Calculated properties

| formula | symmetry | case | functional | electron affinity [eV] |
|---|---|---|---|---|
| KCO2H | Cmcm | (010) surface, 10.2 Å film | HLE17 | 3.20 |
| Cl₇Nb₃Te | P-3m1 | freestanding sheet, 2L | r2SCAN+D3(BJ) | 4.45 |
| K2PbSnAs2 | P3m1 | (11-20) surface, 8.4 Å film | BLYP | 2.49 |
| AuHfN (11-20) surface | R-3m | 10.5 Å thin film | r²SCAN | 3.80 |
| Cs2SnCl2I2 | I4/mmm | (100) surface, 11.1 Å film | HSE | 2.51 |
| BiIn₂P (110) surface | I-42d | 4.5 Å thin film | DFT-LDA | 3.74 |
| Sr2V2O7 | C2/m | (110) surface, 11.8 Å film | GGA-PBEsol | 2.77 |
| potassium nitrite (010) surface | P2₁/c | 4.8 Å thin film | HSEsol | 1.67 |